{"compound": "Ga3PAsSb", "space_group": "Pm", "system": "point defect Cd_Ga (site 6 of 6), 1 in 12", "method": "PET-OMAD-S (machine-learned potential)", "substitutional energy [eV]": 0.77}
{"compound": "lead oxide (PbO)", "space_group": "P63mc", "system": "point defect Bi_Pb (site 2 of 2), 1 in 16", "method": "r2SCAN+rVV10+SOC", "substitutional energy [eV]": 1.24}
{"compound": "hafnium zirconium titanium oxide (HfZr2TiO8)", "space_group": "C2/m", "system": "point defect F_O (next to 1 Hf and 2 Zr), 1 in 24", "method": "r²SCAN", "remark": "doubtful", "substitutional energy [eV]": 0.46}
{"compound": "Fe2Zr3Si4", "space_group": "C2/m", "system": "Ti substituting for Zr (13-fold site), 1 in 9", "method": "r²SCAN", "substitutional energy [eV]": 0.37}
{"compound": "rock-salt ZnO", "space_group": "Fm-3m", "system": "point defect Ca_Zn, 1 in 27", "method": "r2SCAN+rVV10", "substitutional energy [eV]": -3.01}
{"compound": "lanthanum oxide (La2O)", "space_group": "P4/mmm", "system": "point defect C_O, 1 in 8", "method": "HSE06", "substitutional energy [eV]": 5.48}
{"compound": "BaPd4Bi2 intermetallic", "space_group": "P42/mnm", "system": "point defect Sb_Bi, 1 in 8", "method": "r2SCAN+SOC", "remark": "doubtful: it includes the strain energy of another functional's geometry", "substitutional energy [eV]": -0.71}
{"compound": "Li4SeO5", "space_group": "C2/c", "system": "vanadium substituting for Se, 1 in 4", "method": "PBEsol", "substitutional energy [eV]": -4.18}